Computed values

Compound & Space group & Case & Functional & Remark & Result \\
\hline
Sn$_{2}$GeSe$_{6}$ & - & two-dimensional (2D) nanosheet, biaxially strained in plane by +0.5% & GGA-PBEsol & - & conduction band minimum below the vacuum level 5.5 eV \\
Ba$_{3}$Sr$_{3}$Cr$_{5}$O$_{15}$ & P1 & - & PBE+U & - & largest single-site spin moment (m$_{max}$) 2.920 Bohr magnetons \\
SnAsSe & Pnna & - & PET-OMat-S (machine-learned potential) & doubtful: it includes the strain energy of another functional's geometry & ΔH$_{f}$ -0.2 eV atom⁻¹ \\
CsMg$_{3}$ZnPAs$_{2}$ & Pmm2 & biaxially strained by -0.5% in the (010) plane & GGA-PBEsol & - & volume 24 Å3/atom \\
Ca$_{2}$MgAuN & P4/mmm & - & LDA & - & frequency of the lowest Γ-point optical mode (negative values denote imaginary frequencies) 65.61 cm-1 \\
wurtzite CdO & P6$_{3}$mc & +2% axial strain along [11$\bar{2}$0] at fixed cross-section & LDA & - & strain energy 2.835 meV per atom; axial stress under uniaxial loading (tensile positive) 3.013 GPa \\
Mg$_{2}$PbCl$_{6}$ & P$\bar{3}$1m & biaxially strained by -1.5% in the (0001) plane & GGA-PBEsol & - & volume 24 Å3/atom \\
KNaSr2Cl6 & R3 & +2.25% uniaxial strain along [11-20] & PET-OMat-S+D3(BJ) (machine-learned potential) & - & volume 31 Å3/atom \\